DFT results

Crystal; Space group; Method; Result
Rb₂CdThS₄; P2/m, no. 10; r2SCAN+rVV10; "closest Cd–S contact distance 2.77 angstrom; closest Th–S contact distance 2.78 angstrom; closest Rb–S contact distance 3.25 angstrom"
TlLuMnSe₃; Cmcm, no. 63; r2SCAN+rVV10; volume 26 Å^3/atom